Simulation summary

| Crystal | lab value | Functional | Calculated bandgap [eV] |
|---|---|---|---|
| t-hafnium(IV) oxide | HfO2 (phase not stated): band gap = 5.6 eV | DFT-PBE | 4.68 |